Simulation summary

hydroxylated (-111) surface of monoclinic HfO2 with 2.3 terminal and 2.3 bridging OH groups per nm², Cl atom (bonded to S, and to Hf of the surface) of intact adsorbed SOCl2, at a coverage of 0.76/nm² by PBEsol ΔSCF on r²SCAN+rVV10 geometries (remark: not checked against measurements; partly dissociated, with a bond stretched by over 18%; at best metastable, as a reacted form is lower) => EB(Cl 2p3/2) − EB(Cl 2p3/2, Cl bonded to S in SOCl2 gas) -3.00 eV
hydroxylated α-Al2O3 (0001) facet with bridge-bonded OH at a surface concentration of 15.3/nm², Cl atom (in Cl3HOW; bonded to W; one of 3 alike) of the adsorbed product of the step O-WCl4* + H2O → O-WCl3(OH)* + HCl (earlier: WCl5 binds at O-H and loses Cl as HCl), at a coverage of 0.73/nm² by PBEsol ΔSCF on r²SCAN+rVV10 geometries (remark: not checked against measurements; the product may have lower forms) => EB(Cl 2p3/2) − EB(Cl 2p3/2, Cl bonded to H in HCl gas) -5.19 eV